Calculated properties

Calculations on CoPbH3 (space group Cmcm) with vdW-DF yield a calculated band gap of 0.00 eV.